Computed values

Crystal & Symmetry & Case & Method & Remark & Highest Γ-point phonon frequency [cm⁻¹] \\
\hline
trigonal AlGa$_{5}$N$_{2}$As$_{4}$ & P3m1, #156 & - & PBEsol & without LO-TO splitting & 609 \\
BaCaCuGe & R3m & - & PET-OMat-S (machine-learned potential) & without LO-TO splitting & 182 \\
AlYO$_{3}$ perovskite & - & +2.4% uniaxial strain along [100] & r²SCAN+D3(BJ) & without LO-TO splitting & 734 \\
hexagonal chromium carbide (CrC$_{2}$) & P6/mmm, #191 & on the lattice of CrB2 & PBEsol & without LO-TO splitting & 391 \\
trigonal calcium cadmium oxide (CaCdO$_{2}$) & P3$_{1}$21, #152 & - & PBEsol & without LO-TO splitting & 508 \\
tetragonal ordered Ta$_{2.5}$Nb$_{0.5}$Rh & P-4m2, #115 & - & PET-OMAD-S (machine-learned potential) & without LO-TO splitting & 268 \\
tetragonal CoNiCu$_{2}$ intermetallic & I-4m2, #119 & - & HSE06 & doubtful: the cells may be in different spin or electronic states, so their differences needn't come from the stated change; without LO-TO splitting & 242 \\
tetragonal Hg$_{5}$Cu intermetallic & P4/mmm, #123 & - & HSE06 & without LO-TO splitting & 118 \\
FeB-type HfSi & - & at 5 GPa & r2SCAN & without LO-TO splitting & 432 \\
trigonal Sn$_{3}$SeTe$_{2}$ & P3m1, #156 & - & PBEsol & without LO-TO splitting & 142 \\
orthorhombic silver zinc chloride (AgZnCl$_{3}$) & Cmc2$_{1}$, #36 & - & vdW-DF2 & without LO-TO splitting & 283 \\
tetragonal Ca$_{2}$SrNAs & P4/mmm, #123 & - & r2SCAN & without LO-TO splitting & 347 \\
hexagonal molybdenum nitride (MoN) & P6$_{3}$/mmc, #194 & +1.2% biaxial strain in the (10-10) plane & PET-OMAD-S (machine-learned potential) & without LO-TO splitting & 611 \\
tetragonal CaPdAu$_{6}$ intermetallic & I4/mmm, #139 & - & r2SCAN & without LO-TO splitting & 243 \\
trigonal In$_{6}$P$_{3}$AsSb$_{2}$ & P3m1, #156 & -1% uniaxial strain along [1-100] & r2SCAN & without LO-TO splitting & 319 \\
rhombohedral MoAu$_{3}$ intermetallic & R-3m, #166 & on the lattice of MoPd3 & MACE-MPA-0 (machine-learned potential) & without LO-TO splitting & 240 \\